Computed values

Y₂LuLaN₃F₃ (Pm) / PET-MAD-S 1.6 (machine-learned potential) (remark: doubtful: the cell and its end members may not have kept one structure) / mixing energy relative to La₂Y₂N₃F₃ and Lu₂Y₂N₃F₃ in the Pm structure: 8.010 meV atom⁻¹